Crystal; Symmetry; System; Functional; Ionization potential [eV]
Cu2GeS4Sr; I-42m; (001)-oriented surface; r²SCAN+rVV10; 5.30